crystal  space group  system  method  remark  result
alpha-Si3N4  P31c  S on N's site, on the 6c site with 3 Si neighbours at a mean 1.73 Å  r2SCAN meta-GGA  -  unpaired-spin count for q = +1 0.0; unpaired-spin count for q = 0 1; unpaired-spin count for q = -1 0.0; unpaired-spin count for q = -2 1; unpaired-spin count for q = -3 0.0
anatase TiO2  -  Na_Ti  r2SCAN meta-GGA  the spin is unsure  unpaired-spin count for q = +3 2; unpaired-spin count for q = +2 1; unpaired-spin count for q = +1 0.0; unpaired-spin count for q = 0 1; unpaired-spin count for q = -1 0.0; unpaired-spin count for q = -3 0.0
zincite (ZnO)  -  Pt_Zn  r2SCAN meta-GGA  the spin is unsure  unpaired-spin count for q = +3 1; unpaired-spin count for q = 0 2; unpaired-spin count for q = -1 1; μ_Pt in the PAW sphere at defect charge state q = +3 0.27 Bohr magnetons; μ_Pt in the PAW sphere at defect charge state q = 0 1.11 Bohr magnetons; μ_Pt in the PAW sphere at defect charge state q = -1 0.55 Bohr magnetons
periclase (MgO)  -  Ni_Mg  r2SCAN meta-GGA  -  unpaired-spin count for q = +2 0.0; unpaired-spin count for q = +1 1; unpaired-spin count for q = 0 2; unpaired-spin count for q = -1 1; μ_Ni in the PAW sphere at defect charge state q = +1 0.89 Bohr magnetons; μ_Ni in the PAW sphere at defect charge state q = 0 1.64 Bohr magnetons
ferroelectric LiNbO3  R3c, No. 161  Hf_Nb  r2SCAN meta-GGA  -  unpaired-spin count for q = +3 0.0; unpaired-spin count for q = 0 1; unpaired-spin count for q = -1 0.0
monoclinic ZrO2  P21/c, No. 14  C_O, 4e site, 3 Zr + 1 O neighbors, mean distance 2.21 Å  r2SCAN meta-GGA  -  unpaired-spin count for q = -1 1; unpaired-spin count for q = -2 0.0
wurtzite AlN  P63mc  interstitial Cr  r2SCAN meta-GGA  a lower state may be missing  unpaired-spin count for q = +3 3; unpaired-spin count for q = +2 2; unpaired-spin count for q = +1 1; unpaired-spin count for q = 0 0.0; μ_Cr in the PAW sphere at defect charge state q = +3 2.44 Bohr magnetons; μ_Cr in the PAW sphere at defect charge state q = +2 1.60 Bohr magnetons
Si2ON2  Cmc21  interstitial Fe  r2SCAN meta-GGA  a lower state may be missing  unpaired-spin count for q = +2 4; unpaired-spin count for q = +1 3; unpaired-spin count for q = -1 1; unpaired-spin count for q = -2 0.0; unpaired-spin count for q = -3 1; μ_Fe in the PAW sphere at defect charge state q = +2 3.62 Bohr magnetons
α-AlF3  R-3c, No. 167  O_i  r2SCAN meta-GGA  the spin is unsure; a lower state may be missing; the guest may have taken a host atom's site  unpaired-spin count for q = -2 0.0
zinc-blende CdTe  F-43m, No. 216  Fe_Cd  r2SCAN+rVV10  -  unpaired-spin count for q = +1 5; unpaired-spin count for q = 0 4; μ_Fe in the PAW sphere at defect charge state q = +1 3.63 Bohr magnetons; μ_Fe in the PAW sphere at defect charge state q = 0 3.41 Bohr magnetons
cristobalite-like GeSe2  I-42d, No. 122  P_i  r2SCAN+rVV10  the spin is unsure; a lower state may be missing  unpaired-spin count for q = +1 0.0; unpaired-spin count for q = 0 1; unpaired-spin count for q = -1 0.0; μ_P in the PAW sphere at defect charge state q = 0 0.03 Bohr magnetons
t-HfO2  -  Mo_i  r2SCAN meta-GGA  the spin is unsure; a lower state may be missing  unpaired-spin count for q = +6 0.0; unpaired-spin count for q = +5 1; unpaired-spin count for q = +4 0.0; unpaired-spin count for q = +3 1; unpaired-spin count for q = +2 0.0; unpaired-spin count for q = +1 1
corundum (Al2O3)  -  Co_Al  r2SCAN meta-GGA  -  unpaired-spin count for q = +2 2; unpaired-spin count for q = +1 1; unpaired-spin count for q = 0 0.0; unpaired-spin count for q = -1 3; unpaired-spin count for q = -2 2; μ_Co in the PAW sphere at defect charge state q = +2 1.25 Bohr magnetons
3R-MoS2  R3m  interstitial Ni  r2SCAN+rVV10  a lower state may be missing  unpaired-spin count for q = +1 1; unpaired-spin count for q = 0 0.0; μ_Ni in the PAW sphere at defect charge state q = +1 0.46 Bohr magnetons
diamond (C)  -  B_C  r2SCAN meta-GGA  -  unpaired-spin count for q = 0 1; unpaired-spin count for q = -1 0.0; μ_B in the PAW sphere at defect charge state q = 0 0.03 Bohr magnetons
α-quartz SiO2  -  Fe_Si  r2SCAN meta-GGA  -  unpaired-spin count for q = +1 3; unpaired-spin count for q = 0 4; unpaired-spin count for q = -1 5; unpaired-spin count for q = -2 4; μ_Fe in the PAW sphere at defect charge state q = +1 2.43 Bohr magnetons; μ_Fe in the PAW sphere at defect charge state q = 0 3.30 Bohr magnetons